Compound	Symmetry	Case	Theory	Remark	Result
the gas-phase oxidative addition Pt(CH3)2(CO)2 + SiH4 → PtH(SiH3)(CH3)2(CO)2	-	-	ωB97M-V//ωB97X-D3(BJ)	-	Eckart tunneling factor at the highest transition state (100 °C) 1; Eckart tunneling factor at the highest transition state (200 °C) 1; Eckart tunneling factor at the highest transition state (300 °C) 1; Eckart tunneling factor at the highest transition state (400 °C) 1
β-Si$_3$N$_4$(0001) slab terminated by 6.0 NH$_2$ and 6.0 NH per square nanometer of surface	-	surface N atom (bonded to 2 H, and to F of the adsorbate; donating an H bond to F, donating an H bond to N; 1.6 Å above the adsorbate-free surface's top heavy atom) beside reacted F2 (split into FH2N (with NH2 from the slab, with no bond to the surface) and F (on Si)), coverage 0.67 per nm²	r²SCAN on r²SCAN+rVV10 geometries	other products may be lower; less sure, as electrons probably drifted into a level that the hole pulls down	Bader charge of N (with the core hole, counting its charge) -0.65 e
elementary step NbBr$_5$(ads) + H(ads) → NbBr$_4$(ads) + HBr(ads) on the Si-terminated (10$\bar{1}$2) surface of NbSi$_2$	-	-	harmonic transition-state theory on optB88-vdW//rev-vdW-DF2	the same calculation in rev-vdW-DF2 missed its lab check on barriers; a lower path, on which other bonds change too, may exist; probably too high; only an estimate, as no saddle converged; further bonds break past the saddle	log10 of the forward rate constant in s⁻¹ (200 °C, per site at unit coverages) -1.1; log10 of the forward rate constant in s⁻¹ (300 °C, per site at unit coverages) 1.7; log10 of the forward rate constant in s⁻¹ (400 °C, per site at unit coverages) 3.7; log10 of the backward rate constant in s⁻¹ (300 °C, per site at unit coverages) 6.9
diamond cubic Si	Fd$\bar{3}$m, #227	complex formed by substitutional B and the C interstitial, charge 0, spin 1/2, about C2v symmetry, nucleus: Si with 1 B at 2.04 Å and 3 Si at 2.34 to 2.39 Å, 2.97 Å from the atom with the most spin, mean of 2 alike	DD-PBE0 on HSE06 geometries	-	net spin on the atom (in its Voronoi cell) 0.059 electrons
bare Mo(110) surface	-	Al atom (in C2H6Al; bonded to 2 C, and to 3 Mo of the surface) of the adsorbed product of the step AlMe3 → AlMe2* + Me*, coverage 0.89 per nm²	RPBE ΔSCF on r²SCAN+rVV10 geometries	not checked against measurements; the product may have lower forms	core-level Al 2p3/2 binding-energy shift (relative to Al bonded to 3 C in gaseous AlMe3, after adding the adsorbate-free surface's work function) -2.57 eV
amorphous multicomponent oxide with In, Ga and Zn cations in a mole ratio of 2:1:3	-	Ga atom (bonded to 4 O; 3.72 Å from the defect) at an O vacancy holding one H (charge +1; as H on metal; the missing O was bonded to 2 In, 1 Ga and 1 Zn; nearest metals In at 2.1 Å, In at 2.3 Å, Ga at 2.3 Å, Zn at 3.0 Å and Zn at 3.4 Å)	r²SCAN	not checked against measurements; a learned potential made the glass; without the cell's charged background, about 0.2 eV higher per unit of positive charge; with the core hole its sign may differ	initial-state Ga 1s binding-energy shift (relative to its element's mean in the defect-free film) -0.13 eV; initial-state Ga 1s binding-energy shift (relative to the same atom without the defect) 0.05 eV
rutile GeO2	P42/mnm	vacancy on O's site, charge +2, no free-carrier scattering, averaged over directions	HSE06 (partly with r²SCAN force constants) + T-matrix and Boltzmann transport	the same calculation in r2SCAN missed its lab check on dopants that give free carriers; the defect's scattering is probably a little low; a lower structure may have been missed; this charge state may not be the stable one	lattice thermal conductivity at 300 K (1e17 defects/cm³) 52.4 W/(m K); lattice thermal conductivity at 300 K (1e18 defects/cm³) 52.3 W/(m K); lattice thermal conductivity at 300 K (1e19 defects/cm³) 50.8 W/(m K); lattice thermal conductivity at 300 K (1e20 defects/cm³) 41.4 W/(m K); lattice thermal conductivity at 300 K (1e21 defects/cm³) 21.1 W/(m K)
clean Si(001)-2×1	-	reaction NH3(g) → NH2* + H* (dissociative adsorption; NH2 goes to the Si atom and H to the Ge atom) at the two atoms of one dimer (bare Si and bare Ge), 2.36 nm² cell	HSE06-D3(BJ)//r²SCAN+rVV10	r2SCAN+rVV10 missed its lab check on barriers	activation barrier (from the adsorbed state) 1.35 eV; transition-state energy (relative to the separated reactants) -0.33 eV; reverse barrier 1.53 eV
isolated neutral Be–Tc atom pair	-	lowest electronic state found, head-on collision, by centre-of-mass energy	scalar-relativistic CCSD(T)	not checked against measurements	distance of closest approach (at 1000 eV) 0.354 Å; distance of closest approach (at 3000 eV) 0.2134 Å
RhCl(CO)$_2$* → Rh(CO)$_2$* + Cl* on Rh(111) precovered with 9.9 O/nm²	-	1.01 nm² cell	rev-vdW-DF2	this method puts whole depositions too far uphill; the layer rearranges into a higher form than its reference, and a lower one may exist; the search may have missed a lower arrangement of the layer	reaction energy (each species adsorbed separately) 0.54 eV
amorphous In-Zn oxide (In:Zn = 1:1)	-	H atom (neighbours In at 1.70 Å (which has 4 O), In at 2.28 Å (3 O); nearest O at 2.50 and 2.61 Å) at an O vacancy holding one H (charge -1; as H on metal; the missing O was bonded to 4 In; nearest metals In at 1.9 Å, In at 2.1 Å, In at 2.3 Å, In at 2.6 Å and Zn at 3.1 Å)	r²SCAN	such values missed their lab check, which had only other elements; a learned potential made the glass; it may ionize in a larger cell; metals trap two of the electrons, and in HSE06 such forms are almost never as stable as charge +1	quadrupole coupling C_Q of ²H 0.069 MHz; field-gradient asymmetry η 0.09
Ni(111) with adsorbed SiCl$_2$	-	-	detailed balance with unit sticking on RPBE//rev-vdW-DF2	the same calculation in rev-vdW-DF2 missed its lab check on binding energies	log10 of the desorption rate constant in s⁻¹ (200 °C) -3.8; log10 of the desorption rate constant in s⁻¹ (300 °C) -0.3; log10 of the desorption rate constant in s⁻¹ (400 °C) 2.1
H/Ge(110) (H-capped everywhere but the reacting site)	-	band of the bend of GeH bonded to three Ge (2 modes per cell) at the reacting site before the step GeH4(g) → GeH3* + H* (at two bonded surface atoms (bare Ge and bare Ge)), 1.4 nm² cell	rev-vdW-DF2	-	harmonic wavenumber (intensity-weighted mean) 546 cm-1
Ti(NH$_2$)Cl* dissociation into TiCl* and NH$_2$* on the N/Ti-terminated TiN(100) surface	-	-	optB88-vdW//rev-vdW-DF2	the same calculation in rev-vdW-DF2 missed its lab check	activation barrier from the adsorbed reactant 2.04 eV
Co	P6$_3$/mmc, #194	suspended (0001)-oriented film, 0.2 nm in thickness,, 1 atomic layer, 300 K, current along [1-100]	GGA-PBEsol	not checked against measurements	ballistic conductance per width (Fermi level shifted by -0.2 eV) 7.39 G₀/nm; ballistic conductance per width (Fermi level shifted by -0.1 eV) 7.67 G₀/nm; ballistic conductance per width (Fermi level shifted by +0.1 eV) 8.05 G₀/nm; ballistic conductance per width (Fermi level shifted by +0.2 eV) 8.13 G₀/nm
near-interface Si dangling bond with three O back-bonds at SiO$_2$/Si-strained Si$_{0.75}$Ge$_{0.25}$(001)	-	3.6 Å into the amorphous SiO2 from interface 2	HSE	one site in one model; shallow levels aren't counted	stable charge across the gap of Si0.75Ge0.25 0.00 e
isolated neutral Mg–Tl atom pair	-	lowest electronic state found, spin-unrestricted	scalar-relativistic r²SCAN	-	expectation value of S² (2 Å apart) 0.78; expectation value of S² (2.2 Å apart) 0.78; expectation value of S² (2.4 Å apart) 0.78; expectation value of S² (2.6 Å apart) 0.77; expectation value of S² (2.8 Å apart) 0.76
one K atom on free-standing monolayer 1H-WSe2 with O in place of one Se of the upper face	-	where it lands from above, in a periodic sheet of 81 atoms	r²SCAN+rVV10	the spin state depends on the k-mesh	highest filled level relative to the vacuum (on the atom's side) -3.14 eV; lowest empty level relative to the vacuum (on the atom's side) -3.07 eV
w-Al$_{0.75}$Sc$_{0.25}$N:Ga with Ga at 25% of cation sites	-	stress-free, one quasi-random Al24Sc12Ga12N48 cell	r²SCAN	the same calculation in r2SCAN+rVV10 missed its lab check	optical permittivity perpendicular to c 5.05; optical permittivity along c 5.24
C substituting for Si close to the interface of SiO$_2$ with the polar 4H-SiC surfaces	-	0.8 Å into the 4H-SiC from interface 1, the Si face, (0001), of 4H-SiC against SiO2	r²SCAN	one site in one model; a metastable level in HSE06; the same calculation in HSE06 missed its lab check	transition level above valence band of 4H-SiC (0/-1) 2.37 eV
the product complex of the gas-phase ligand exchange HfF4 + Al(C2H5)3 → Hf(C2H5)F3 + Al(C2H5)2F	-	singlet	r²SCAN-D4//ωB97X-D3(BJ)	not checked against measurements	enthalpy at 298 K relative to the separated reactants -144.0 kJ/mol
AlCl4* dissociation to AlCl3* + Cl* on the RhAl(110) surface exposing both Al and Rh	-	-	harmonic transition-state theory on r²SCAN+rVV10//rev-vdW-DF2	the same calculation in rev-vdW-DF2 missed its lab check on barriers	log10 of the forward rate constant in s⁻¹ (200 °C) 6.7; log10 of the forward rate constant in s⁻¹ (300 °C) 7.7; log10 of the forward rate constant in s⁻¹ (400 °C) 8.4; log10 of the backward rate constant in s⁻¹ (300 °C, per site at unit coverages) 3.7
amorphous indium gallium zinc oxide (In:Ga:Zn = 3:2:1 in atomic ratio) with interstitial oxygen	-	charge 0, as a peroxide ion, with O bonded to In at 2.10 Å, In at 2.12 Å, and O bonded to Zn at 2.18 Å, In at 2.21 Å	r²SCAN	a learned potential made the glass	O-O bond length 1.477 Å; highest harmonic wavenumber of the defect's atoms, with the host held 888 cm-1; mean Bader charge of that O -0.70 e
reaction Cu(hfac)(vtms)(g) + 3 AlH3(N(CH3)3)(g) → CuAl2(s) + AlH2(hfac)(g) + vtms(g) + 3 N(CH3)3(g) + 7/2 H2(g)	-	hfac: hexafluoroacetylacetonate, vtms: vinyltrimethylsilane, SiC5H12	ωB97M-V with measured sublimation enthalpies and rev-vdW-DF2's formation energy of the solid	this method missed its lab check	reaction enthalpy at 298 K -1.19 eV